First-principles data

AlN, hafnium–hafnium defect pair (Hf_Al–Hf_Al), charge 0, spin 1, about Cs symmetry, nucleus: N with 3 Al at 1.84 to 1.88 Å and 1 Hf at 2.05 Å, 2.05 Å from the atom with the most spin, mean of 2 alike | r2SCAN on HSE06 geometries (remark: the ground state is unsure) | ¹⁴N NQCC -1.05 MHz | spin density integrated over the atom's Voronoi cell 0.067 electrons